formula & space group & theory & result \\
\hline
Sc3NiZn2 & Cmmm & GGA-PBEsol & bulk modulus 93 GPa \\
Cu2FeGe3 & Cmmm & r²SCAN & net magnetic moment 0.3 μB/atom \\